First-principles data

Ga4AlAs5(11-20) slab (R3m), 4.1 Å film / r²SCAN (remark: doubtful: it includes the strain energy of another functional's geometry) / γ_surf 0.58 J/m²
Co2GeSi(001) slab (P2_1), 13.5 Å film / GGA-PBE / work function Φ 4.51 eV
indium (In) (Im-3m) / r²SCAN+rVV10 / density of electronic states g(E) within roughly 0.2 eV on either side of the Fermi level 0.450 states/eV per atom / mean carrier speed at the Fermi energy 15.82 10⁵ m/s
MoV4Si3 (I4/mcm) / GGA-PBEsol / density of electronic states g(E) within roughly 0.4 eV on either side of the Fermi level 0.712 states/eV per atom
HfZr2NbTi4Si8 (Pmm2) / GGA-PBE / density of electronic states g(E) within roughly 0.4 eV on either side of the Fermi level 0.576 states/eV per atom
Ti3HfCN3 (R3m), molybdenum-for-titanium substitution (site 1 of 3), under +4.5% of biaxial strain in the (0001) plane, 1 in 12 / r²SCAN / density of electronic states g(E) within roughly 0.4 eV on either side of the Fermi level 0.341 states/eV per atom
corundum-type gallium oxide / GGA-PBE / computed maximum gap around the Fermi energy 2.344 eV / computed gap between the highest occupied and lowest unoccupied levels 2.344 eV [expt.: band gap 5.1 eV (α, corundum)]
C15 ZrV2, niobium-for-zirconium substitution, 1 in 8 / SevenNet-0 (machine-learned potential) / energy of substitution -0.25 eV